DFT results

rutile GeO2, Al_Ge–Al_Ge center, charge -1, spin 1/2, about Cs symmetry, nucleus: O with 2 Ge at 1.86 to 1.87 Å and 1 Al at 1.87 Å, 2.65 Å from the atom with the most spin, mean of 2 alike / DD-PBE0 on HSE06 geometries / a_iso(¹⁷O): -3.14 MHz / ¹⁷O anisotropic hfi parameter (A∥ − a)/2: -4.44 MHz / CQ(¹⁷O): 6.34 MHz / spin-up minus spin-down electron count in the atom's Voronoi cell: 0.022 electrons
Si4O5N2 film on the Si(001) substrate, N atom (bonded to 3 Si at 1.71 to 1.93 Å; 4.2 Å from the defect's centre; 4.1 Å into the amorphous Si4O5N2 from the other interface) at a Si dangling bond (backed by two N and one O) with added O (charge -1; 2.7 Å into the amorphous Si4O5N2 from the interface) in a stack / r²SCAN ΔSCF on HSE06 geometries (remark: atoms' shifts narrowly missed their lab check; one small model of the interface) / EB − ⟨EB⟩ for N 1s (average taken inside the amorphous Si4O5N2 without the defect): -1.74 eV
PtAl2 [Fm-3m, no. 225], freestanding (110) thin film (t = 1.46 nm), 7 atomic layers thick, [1-10] transport direction, T = 300 K / RPBE on rescaled r²SCAN geometries (remark: not checked against measurements) / width-normalized ballistic conductance at ΔEF = -0.2 eV: 11.9 G₀/nm / width-normalized ballistic conductance at ΔEF = -0.1 eV: 12.4 G₀/nm / width-normalized ballistic conductance at ΔEF = +0.1 eV: 12.6 G₀/nm / width-normalized ballistic conductance at ΔEF = +0.2 eV: 13.1 G₀/nm
interstitial O near the interface of Si2N2O on Si(001), 1.8 Å into the Si from interface 2, bonded to 2 Si at charge 0, bonded to 2 Si at charge -2 / HSE06 (remark: one site in one model) / M_tot (spin) for charge state 0: 0.00 μB / d_min of the O atom (bond to Si, q = 0): 1.596 Å / Q(O) from IAO analysis, charge state 0: -0.92 e
monoclinic HfO2, Nb_Hf–O_i center, charge -2, spin 1/2, about C1 symmetry, nucleus: O with 2 Hf at 2.07 to 2.16 Å, 1 Nb at 2.08 Å and 2 O at 2.31 to 2.37 Å, part of the defect, 2.08 Å from the atom with the most spin / HSE06 / ¹⁷O A-tensor eigenvalue of smallest magnitude: 1.97 MHz / ¹⁷O principal hyperfine coupling constant (middle by magnitude): 5.55 MHz / principal component of A(¹⁷O) with the largest absolute value: -11.8 MHz / core-polarization contribution to the ¹⁷O isotropic hyperfine coupling constant: 1.84 MHz
Cl-terminated Si(100)-(2×1) (one Cl per dimer atom), etch step (*Si)2(*SiCl)SiCl + CF3(g) → (*Si)2SiCl(CF3) + *SiCl• (CF3• breaking the Si-Si dimer bond), simulation cell of 1.18 nm² / r²SCAN+rVV10 (remark: not checked against measurements) / ΔE_ads prior to reaction (< 0 when bound): -0.18 eV / E(product) − E(separated reactants): -0.28 eV
ferroelectric o-phase (Pca21) Hf0.5Zr0.5O2 (001) layer between two grounded Mo (110) contacts, 8 cation planes thick, ordered alloy, bcc Mo strained to fit the film, abrupt single-domain model, polarization counted from cubic fluorite, with Ta in place of all the outermost cations and 1/2 O added for each outermost cation at its top interface / RPBE on r²SCAN+rVV10 geometries (remark: not checked against measurements; such voltages were far off in lab checks, mostly with the wrong sign) / Vbi at D = 0 (top electron barrier minus bottom): 0.21 V
bare Pt(111), reaction Cu(acac)2 → Cu(acac)* + acac* (dissociative adsorption), 1.07 nm² cell / r²SCAN+rVV10 (remark: its electronic state is in doubt) / change in the pre-reaction adsorption energy on including ZPE: -0.02 eV